First-principles data

Q: What does r²SCAN+rVV10 give for the (11-20) surface of RuCo2Ag in P3m1 (5.3 Å film)?
A: The magnetic moment is 1.33 μB per atom.

Task: estimate the PBEsol+DMFT result for IrLa4Ru(100) surface in Cmmm, No. 65 (4.7 Å film).
Answer: largest lasting moment of a d shell in the paramagnet 0.239 μB, largest instantaneous moment of a d shell 1.460 μB and mass enhancement of the quasiparticles 1.090

Q: What does DFT-PBEsol give for AgIr2Mg6(11-20) surface in P-3m1, No. 164 (9.1 Å film)?
A: The work function is 3.95 eV.

Q: What does hybrid DFT (HSE06) give for BiGa3Pt4Sr2 in C222, No. 21?
A: The density of states within about 0.4 eV of the Fermi level is 0.355 states/eV per atom.

Task: estimate the MS1 result for a Hf atom occupying a Sc lattice site in Al4ScTa in F-43m, No. 216 (1 in 4) (remark: doubtful: it includes the strain energy of another functional's geometry).
Answer: substitution energy 0.11 eV

Task: estimate the hybrid DFT (HSE06) result for Bi substituting for Sn (site 1 of 2) in Sn3SiO8 in Immm (1 in 9).
Answer: computed gap between filled and empty levels 0.000 eV

Task: estimate the MS-B86bl result for a neutral Sc-on-Pt antisite defect in AlPtSc in Pnma, No. 62 (24-atom cell, from the pure elements) (remark: doubtful: it includes the strain energy of another functional's geometry).
Answer: formation energy 4.62 eV

Q: What does DFT-PBEsol give for a Na atom occupying an Al lattice site in CaTi2O4-type Al2MgO4 (1 in 12)?
A: The net spin moment of the cell is 1.972 μB and the largest spin moment on one atom is 0.274 μB.